orthorhombic LuTeI (space group Pmmn); r2SCAN meta-GGA; high-frequency dielectric constant ε_∞ 6.00
trigonal Cu2YLuS4 (space group P3m1); r2SCAN meta-GGA; high-frequency dielectric constant ε_∞ 7.68; min. optical phonon freq. 39 cm^-1; ω_max(Γ) with LO–TO splitting 369 cm^-1; ν(Cu) for oscillation in unison with its own images 116 cm^-1
orthorhombic CaNaSbO4 (space group Pmc2_1); r2SCAN meta-GGA; high-frequency dielectric constant ε_∞ 3.35; min. optical phonon freq. (Γ point) 96 cm^-1; ω_max(Γ) with LO–TO splitting 742 cm^-1; wavenumber of the lowest infrared-active vibration 96 cm^-1; static birefringence 0.82
hexagonal ordered Ba0.5Sr0.5ThN2 (space group P6_3/mmc); r2SCAN meta-GGA; high-frequency dielectric constant ε_∞ 7.42
monoclinic K2RbF7 (space group C2/m); r2SCAN meta-GGA; high-frequency dielectric constant ε_∞ 2.65
tetragonal HfS2 (space group P4_2/mnm); r2SCAN meta-GGA; high-frequency dielectric constant ε_∞ 9.40; vs measured: HfS2 (P-3m1): electronic permittivity 6.2 (in the basal plane, infrared reflectivity)
monoclinic Be2RbF5 (space group C2); r2SCAN meta-GGA; high-frequency dielectric constant ε_∞ 1.78; min. optical phonon freq. (Γ point) 51 cm^-1; ω_max(Γ) with LO–TO splitting 1043 cm^-1
BaAgCuS2 (space group I-4m2); r2SCAN meta-GGA; high-frequency dielectric constant ε_∞ 7.37; min. optical phonon freq. -68 cm^-1; ω_max(Γ) with LO–TO splitting 276 cm^-1
monoclinic ordered Zr0.5Ti0.5Se2 (space group P2/c); r2SCAN meta-GGA; high-frequency dielectric constant ε_∞ 15.71
orthorhombic LuBF6 (space group Pbca); r2SCAN meta-GGA; high-frequency dielectric constant ε_∞ 2.00; min. optical phonon freq. (Γ point) 34 cm^-1; ω_max(Γ) with LO–TO splitting 1174 cm^-1
tetragonal BiNaSe2 (space group I4_1/amd); r2SCAN meta-GGA; high-frequency dielectric constant ε_∞ 19.99
monoclinic KSbTe2 (space group C2/c); r2SCAN meta-GGA; high-frequency dielectric constant ε_∞ 7.90
PdP4S5 (space group Cm); r2SCAN meta-GGA; high-frequency dielectric constant ε_∞ 6.94
Sr2LuNbO6 (space group P21/c); r2SCAN meta-GGA; high-frequency dielectric constant ε_∞ 4.33; min. optical phonon freq. (Γ point) 87 cm^-1; ω_max(Γ) with LO–TO splitting 792 cm^-1; mean polar phonon frequency 164 cm^-1
orthorhombic Th2NaN3 (space group Immm); r2SCAN meta-GGA; high-frequency dielectric constant ε_∞ 6.90
rhombohedral La9Ba3AsSe15 (space group R3); r2SCAN meta-GGA; high-frequency dielectric constant ε_∞ 8.07
monoclinic Nb2BaO6 (space group C2/m); r2SCAN meta-GGA; high-frequency dielectric constant ε_∞ 4.10
olivine-type Al2MgS4; r2SCAN meta-GGA; high-frequency dielectric constant ε_∞ 4.97; min. optical phonon freq. (Γ point) 71 cm^-1; ω_max(Γ) with LO–TO splitting 541 cm^-1; mean polar phonon frequency 288 cm^-1
orthorhombic PtK2As2 (space group Cmcm); r2SCAN meta-GGA; high-frequency dielectric constant ε_∞ 6.30
Lu2Zr3O9 (space group P1); r2SCAN meta-GGA; high-frequency dielectric constant ε_∞ 4.55; min. optical phonon freq. (Γ point) 63 cm^-1; ω_max(Γ) with LO–TO splitting 805 cm^-1; mean polar phonon frequency 118 cm^-1
cubic KBF4 (space group F-43m); r2SCAN meta-GGA; high-frequency dielectric constant ε_∞ 1.67
monoclinic AlLuF6 (space group P2_1/c); r2SCAN meta-GGA; high-frequency dielectric constant ε_∞ 1.97; min. optical phonon freq. (Γ point) 52 cm^-1; ω_max(Γ) with LO–TO splitting 713 cm^-1
cubic BaZrO3 (space group Pm-3m); HSE06 hybrid DFT; high-frequency dielectric constant ε_∞ 4.25; min. optical phonon freq. (Γ point) 100 cm^-1; ω_max(Γ) with LO–TO splitting 696 cm^-1; vs measured: electronic permittivity 4
tetragonal VSmO4 (space group I4_1/amd); r2SCAN meta-GGA; high-frequency dielectric constant ε_∞ 3.95; min. optical phonon freq. 87 cm^-1; ω_max(Γ) with LO–TO splitting 960 cm^-1; spectral width with ε′ < 0 between 770 and 1250 cm⁻¹ 113 cm^-1